[DFT (r2SCAN)] S at the Σ3 (111)[1-10] symmetric tilt grain boundary in fcc Rh, one solute atom per 0.75 nm² (remark: this method missed its lab check): segregation energy from a substitutional site in bulk Rh (negative if bound) (most stable site) = -0.08 eV